- monoclinic scandium indium yttrium nitride ScInY$_2$N$_4$ (space group C2/m): PET-OMat-S (machine-learned potential) E$_{form}$ -1.29 eV atom⁻¹
- tetragonal magnesium gadolinium platinum germanide MgGdPtGe$_2$ (space group I$\bar{4}$m2): HSE06 hybrid DFT calculated electronic band gap 0.00 eV